Computed values

## θ-aluminum(III) oxide, migration of the La interstitial, path: the lowest for long-range travel along one line, charge +3
r2SCAN meta-GGA results
remark: a rival form or path lies close; not checked against measurements
migration volume ΔV<sub>m</sub> = ∂E<sub>m</sub>/∂P: 7.1 Å³
dE_m/dε for in-plane biaxial strain, (001) plane (ε > 0 in tension): -115 meV/%
strain coefficient of the migration energy under uniaxial tension along [100]: -184 meV/%

## cuprite (red copper oxide), migration of the K interstitial, path: the lowest for long-range travel, charge +1
r2SCAN meta-GGA results
remark: a rival form or path lies close; not checked against measurements
migration volume ΔV<sub>m</sub> = ∂E<sub>m</sub>/∂P: -12.0 Å³
rate of change of the diffusion barrier with equibiaxial tensile strain in the (001) plane, lowest value over orientations: -50 meV/%
highest slope of migration energy vs. tensile biaxial strain in the (001) plane among hop orientations: 61 meV/%
minimum strain derivative of the migration barrier over orientations, uniaxial stress along [110] (tensile strain positive): -71 meV/%
max. dE_m/dε over orientations (uniaxial stress ∥ [110], tensile ε > 0): 50 meV/%

## carbon (C) (space group Fd-3m), V<sub>C</sub>-mediated Te<sub>C</sub> diffusion, path: the lowest for long-range travel, charge 0
HSE06 hybrid DFT results
remark: depends on the cell's size; the same calculation in r2SCAN missed its lab check
migration volume ΔV<sub>m</sub> = ∂E<sub>m</sub>/∂P: 3.1 Å³
rate of change of the diffusion barrier with equibiaxial tensile strain in the (001) plane, lowest value over orientations: -438 meV/%
highest slope of migration energy vs. tensile biaxial strain in the (001) plane among hop orientations: 75 meV/%
minimum strain derivative of the migration barrier over orientations, uniaxial stress along [110] (tensile strain positive): -354 meV/%
max. dE_m/dε over orientations (uniaxial stress ∥ [110], tensile ε > 0): 384 meV/%

## quartz-type germanium(IV) oxide, V<sub>O</sub>-mediated Cl<sub>O</sub> diffusion, path: the lowest for long-range travel along one line, charge +3
HSE06 hybrid DFT results
remark: the pair may not be bound; a rival form or path lies close; depends on the cell's size; not checked against measurements
migration volume ΔV<sub>m</sub> = ∂E<sub>m</sub>/∂P: -20.0 Å³
dE_m/dε for in-plane biaxial strain, (001) plane (ε > 0 in tension): 17 meV/%
minimum strain derivative of the migration barrier over orientations, uniaxial stress along [100] (tensile strain positive): -105 meV/%
max. dE_m/dε over orientations (uniaxial stress ∥ [100], tensile ε > 0): 86 meV/%

## rhombohedral perovskite lanthanum aluminium oxide, migration of the Zn interstitial, path: the lowest for long-range travel, charge +2
HSE06 hybrid DFT results
remark: rough, as the host's stress is far from linear; not checked against measurements
migration volume ΔV<sub>m</sub> = ∂E<sub>m</sub>/∂P: 3.5 Å³
dE_m/dε for in-plane biaxial strain, (001) plane (ε > 0 in tension): -228 meV/%
minimum strain derivative of the migration barrier over orientations, uniaxial stress along [100] (tensile strain positive): -330 meV/%
max. dE_m/dε over orientations (uniaxial stress ∥ [100], tensile ε > 0): 90 meV/%

## zinc-blende GaP (space group F-43m), In migration by the interstitial mechanism, path: the lowest for long-range travel, charge +1
r2SCAN meta-GGA results
remark: a rival form or path lies close; not checked against measurements
migration volume ΔV<sub>m</sub> = ∂E<sub>m</sub>/∂P: -0.4 Å³
rate of change of the diffusion barrier with equibiaxial tensile strain in the (001) plane, lowest value over orientations: -7 meV/%
highest slope of migration energy vs. tensile biaxial strain in the (001) plane among hop orientations: 21 meV/%
minimum strain derivative of the migration barrier over orientations, uniaxial stress along [110] (tensile strain positive): -42 meV/%
max. dE_m/dε over orientations (uniaxial stress ∥ [110], tensile ε > 0): 51 meV/%

## Ta (space group Im-3m), Re migration by the vacancy mechanism, path: the lowest for long-range travel, on Ta's site, paired with a vacancy of Ta
DFT (PBEsol) results
remark: this method missed its lab check
migration volume ΔV<sub>m</sub> = ∂E<sub>m</sub>/∂P: 1.0 Å³
rate of change of the diffusion barrier with equibiaxial tensile strain in the (110) plane, lowest value over orientations: -18 meV/%
highest slope of migration energy vs. tensile biaxial strain in the (110) plane among hop orientations: -8 meV/%
strain coefficient of the migration energy under uniaxial tension along [100]: -4 meV/%

## indium monophosphide (InP), migration of the Au interstitial, path: the lowest for long-range travel, charge +1
DFT (PBEsol) results
remark: a rival form or path lies close; the same calculation in r2SCAN missed its lab check
migration volume ΔV<sub>m</sub> = ∂E<sub>m</sub>/∂P: -2.5 Å³
rate of change of the diffusion barrier with equibiaxial tensile strain in the (001) plane, lowest value over orientations: 6 meV/%
highest slope of migration energy vs. tensile biaxial strain in the (001) plane among hop orientations: 11 meV/%
minimum strain derivative of the migration barrier over orientations, uniaxial stress along [110] (tensile strain positive): -15 meV/%
max. dE_m/dε over orientations (uniaxial stress ∥ [110], tensile ε > 0): 21 meV/%

## cubic scandium sesquioxide, V<sub>Sc</sub>-mediated La<sub>Sc</sub> diffusion, path: the lowest for long-range travel, charge -3
DFT (PBEsol) results
remark: a rival form or path lies close; not checked against measurements
migration volume ΔV<sub>m</sub> = ∂E<sub>m</sub>/∂P: -3.7 Å³
rate of change of the diffusion barrier with equibiaxial tensile strain in the (001) plane, lowest value over orientations: 11 meV/%
highest slope of migration energy vs. tensile biaxial strain in the (001) plane among hop orientations: 94 meV/%
minimum strain derivative of the migration barrier over orientations, uniaxial stress along [110] (tensile strain positive): -52 meV/%
max. dE_m/dε over orientations (uniaxial stress ∥ [110], tensile ε > 0): 64 meV/%

## aluminium arsenide (AlAs), V<sub>Al</sub>-mediated Zn<sub>Al</sub> diffusion, path: the lowest for long-range travel, charge -4
DFT (PBEsol) results
remark: the pair may not be bound; a rival form or path lies close; not checked against measurements
migration volume ΔV<sub>m</sub> = ∂E<sub>m</sub>/∂P: 0.6 Å³
rate of change of the diffusion barrier with equibiaxial tensile strain in the (001) plane, lowest value over orientations: -36 meV/%
highest slope of migration energy vs. tensile biaxial strain in the (001) plane among hop orientations: 63 meV/%
minimum strain derivative of the migration barrier over orientations, uniaxial stress along [110] (tensile strain positive): -21 meV/%
max. dE_m/dε over orientations (uniaxial stress ∥ [110], tensile ε > 0): 41 meV/%